Simulation summary

the (100) LaRuGe3 surface (I4mm, no. 107) (t_film = 6.6 Å) was studied in optB88-vdW (remark: doubtful: it includes the strain energy of another functional's geometry), where its γ_surf equals 1.16 J m⁻².
Within SevenNet-0 (machine-learned potential), the (10-11) Ag5Al2 surface (R-3m, no. 166) (t_film = 7.5 Å) (remark: doubtful: the cells may differ in a second way, such as a distortion that only some of them made, so their differences needn't come from the stated change) is found to have a γ_surf of 0.79 J m⁻².
the (100) Li3NbO4 surface (I4/mmm, no. 139) (t_film = 8.2 Å) was studied in PET-OMat-S (machine-learned potential), where its γ_surf equals 0.32 J m⁻².
Within HSE06, the (11-20) KYO2 surface (P63/mmc, no. 194) (t_film = 8.6 Å) is found to have a γ_surf of 1.09 J m⁻².